First-principles data

With r²SCAN+U, we obtain for TaCr2MnO8 (Cmmm, orthorhombic) a bulk/shear modulus ratio of 2.00, a vl of 7.72 km/s, a transverse speed of sound of 4.23 km/s, an average acoustic velocity of 4.71 km/s, a Debye characteristic temperature of 648 K and a lower limit of lattice thermal conductivity of 1.9 W m-1 K-1.

Calculations on In2Rh2Ba (P4/nmm, tetragonal) with r2SCAN meta-GGA yield an electric field gradient Vzz at Ba of -1.80 ×10²¹ V/m², an electric field gradient asymmetry η at the barium nucleus of 0.00, an unsigned quadrupole coupling constant (QCC) of Ba of 10.3 MHz and a highest ν_NQR(Ba) of 5.15 MHz.

Calculations on Ta3Co3C (Fd-3m) with r2SCAN meta-GGA yield an atomic volume of 13 Å³ per atom.

With r2SCAN meta-GGA, we obtain for CaAg2SiS4 (I222) a calculated E_gap of 0.9 eV.

Calculations on La6As2P3Te (C2/m, monoclinic) with r²SCAN+rVV10 yield an absorption cross section per particle volume (C_abs/V) for a small sphere immersed in water, 400 to 700 nm of 9.8 μm²/μm³ and an absorption cross section per particle volume (C_abs/V) for a small sphere immersed in water, 700 to 1350 nm of 2.7 μm²/μm³.

Calculations on Mo4W2TaTi2 (C2/m, monoclinic) with r2SCAN meta-GGA yield a reflectivity at 450 nm of 56 %, a reflectivity at 550 nm of 57 %, a reflectivity at 633 nm of 59 % and a reflectivity at 650 nm of 59 %.

Calculations on K2TeClF5 (P21/c, monoclinic) with r2SCAN meta-GGA yield a bulk/shear modulus ratio of 2.08, a vl of 3.17 km/s, a transverse speed of sound of 1.72 km/s, an average acoustic velocity of 1.92 km/s, a Debye characteristic temperature of 211 K and a lower limit of lattice thermal conductivity of 0.50 W m-1 K-1.

With r²SCAN+rVV10, we obtain for AlKSiS4 (I-4, tetragonal) an electron effective mass of 2.30 m0.